Calculated properties

DD-r²SCAN + one-dimensional multiphonon theory with HSE06 coupling predicts that a Mg_{Si}-Vac_{Si} pair in 4H-silicon carbide (Si(k) and Si(k) sites, total magnetization 0 μ_B (q = 0) and 1 μ_B (q = -1), metastable structure at q = 0) (remark: the same atoms are lower as another defect; may be a broken-symmetry spin state; from an extrapolated curve; near or past the s-wave limit, so it only shows fast capture; depends on where the coupling is taken; such values missed their lab check badly, and real capture can be far faster) has a direct nonradiative multiphonon hole capture cross section at T = 300 K, initial charge state -1 of 3.4e-14 cm². DD-r²SCAN + one-dimensional multiphonon theory with HSE06 coupling gives interstitial B in alpha-quartz SiO2 in P3221 (net spin 1 μB at charge +2 and 0 μB at charge +1, in a metastable form at charge +1) (remark: one charge is never the lowest (negative U); one vibration describes it poorly; other routes probably dominate; depends on where the coupling is taken; such values missed their lab check badly, and real capture can be far faster) a direct NMP electron capture cross section, 300 K, charge state +2 of 3.3e-22 cm².